First-principles data

With LAK on r²SCAN geometries, we obtain for the nearest metal to an H on metal at interstitial H (charge -1) in melt-quenched amorphous InGaZnO₄ (quench rate 3 K/ps) (remark: such values missed their lab check; a learned potential made the glass; some sites include a lasting rearrangement of the glass; most sites probably have a lower form) a mean absolute ⁷¹Ga quadrupolar coupling constant C_Q over 7 sites where that atom is Ga of 14.1 MHz, an absolute ⁷¹Ga C_Q (lowest of 7 sites where that metal is Ga) of 7.0 MHz, a maximum absolute ⁷¹Ga quadrupolar coupling constant C_Q among 7 sites where that atom is Ga of 27.2 MHz and a std. dev. (1σ) of abs(C_Q) for ⁷¹Ga over 7 sites where the atom is Ga of 7.2 MHz.
Calculations on the metal atom (of those within 4 Å) whose 1s level changes most at an O vacancy (charge +2) in amorphous In-Ga oxide (In:Ga = 2:1) with r²SCAN (remark: such values missed their lab check; a learned potential made the glass; some sites aren't minima in HSE06; some sites include a lasting rearrangement of the glass) yield a mean absolute ⁷¹Ga quadrupolar coupling constant C_Q over 14 sites where that atom is Ga of 21.6 MHz, an absolute ⁷¹Ga C_Q (lowest of 14 sites where that metal is Ga) of 9.0 MHz, a maximum absolute ⁷¹Ga quadrupolar coupling constant C_Q among 14 sites where that atom is Ga of 33.2 MHz and a std. dev. (1σ) of abs(C_Q) for ⁷¹Ga over 14 sites where the atom is Ga of 7.3 MHz.
Calculations on the nearest metal to an H on metal at an O vacancy holding two H (charge 0) in a-In–Ga–Zn–O with cation ratio In:Ga:Zn = 1:1:4 with r²SCAN (remark: such values missed their lab check; a learned potential made the glass; some sites include a lasting rearrangement of the glass) yield a maximum absolute ⁷¹Ga quadrupolar coupling constant C_Q among 4 sites where that atom is Ga of 18.6 MHz and a std. dev. (1σ) of abs(C_Q) for ⁷¹Ga over 4 sites where the atom is Ga of 5.7 MHz.
With r²SCAN, we obtain for a metal with a share of the trapped electrons at an O vacancy holding one H (charge -1; with two electrons trapped on metals) in amorphous Ga-Zn oxide (Ga:Zn = 1:2) (remark: such values missed their lab check; a learned potential made the glass; some sites may ionize in a larger cell; some sites include a lasting rearrangement of the glass; most sites are probably less stable than at charge +1) a mean absolute ⁷¹Ga quadrupolar coupling constant C_Q over 18 sites where that atom is Ga of 25.9 MHz, an absolute ⁷¹Ga C_Q (lowest of 18 sites where that metal is Ga) of 13.8 MHz, a maximum absolute ⁷¹Ga quadrupolar coupling constant C_Q among 18 sites where that atom is Ga of 47.9 MHz and a std. dev. (1σ) of abs(C_Q) for ⁷¹Ga over 18 sites where the atom is Ga of 7.8 MHz.